{"formula": "cubic GaP(110)/rhombohedral RbHoS2(11-20) interface, fit 2", "xc": "r²SCAN+rVV10", "work of separation [J/m²]": 0.641, "shortest distance across [Å]": 2.36, "interface dipole [eV]": 1.41}
{"formula": "tetragonal PtS(100)/hexagonal InN(0001)A interface", "xc": "r²SCAN+rVV10", "work of separation [J/m²]": 1.93, "shortest distance across [Å]": 1.60, "interface dipole [eV]": 0.491}
{"formula": "cubic TiW(100) [bcc (100)]/tetragonal BAsO4(100) interface", "xc": "r²SCAN+rVV10", "remark": "this method failed a lab check: work of separation", "work of separation [J/m²]": 4.09}
{"formula": "tetragonal Ba2ZrS4(001)/rhombohedral CrI3(0001) interface", "xc": "r²SCAN+rVV10", "work of separation [J/m²]": 0.300, "shortest distance across [Å]": 3.65, "interface dipole [eV]": -0.444}
{"formula": "cubic Co2MnSi(111)/cubic PtSn2(111) interface", "xc": "r²SCAN+rVV10", "work of separation [J/m²]": 2.86, "shortest distance across [Å]": 2.49, "contact potential [eV]": -0.377}
{"formula": "orthorhombic PtSi(100)/cubic HfW2(100) interface", "xc": "r²SCAN+rVV10", "work of separation [J/m²]": 4.92, "shortest distance across [Å]": 2.49, "contact potential [eV]": 0.850}
{"formula": "P63/mmc Mg(0001) on Cmcm FeAl6(111), fit 2", "xc": "r²SCAN+rVV10", "work of separation [J/m²]": 1.46, "shortest distance across [Å]": 2.68, "contact potential [eV]": -0.514}
{"formula": "cubic TiN(100)/cubic Ca4Al6O13(100) interface", "xc": "r²SCAN+rVV10", "remark": "this method failed a lab check: work of separation", "work of separation [J/m²]": 0.820}